Ta4Co5As5 (I-4), N on As's site, site 8g at 0.09 0.21 0.75, in the growth that favours it most by r²SCAN with HSE06 band edges → formation energy with Fermi level at valence band top (charge -4) 11.74 eV